Calculated properties

SeTe [No. 1], n-type conduction | HSE06 + spin-orbit coupling | highest power factor normalised by the relaxation time at 300 K with a Seebeck coefficient of magnitude no less than 100 microvolts per K: 4.2 ×10¹⁰ W/(m K² s) | highest power factor normalised by the relaxation time at 600 K with a Seebeck coefficient of magnitude no less than 100 microvolts per K: 33 ×10¹⁰ W/(m K² s)
Fe3P [No. 82] | r2SCAN + spin-orbit coupling | magneto-crystalline anisotropy energy density K_MCA: 0.16 MJ/m³ | magnetic anisotropy energy (MAE): 0.015 meV per magnetic atom | μ₀H_a: 0.22 T | upper bound on (BH)_max: 279 kJ/m³; vs observed: magnetic anisotropy constant -0.55 MJ/m³ (tetragonal, 293 K)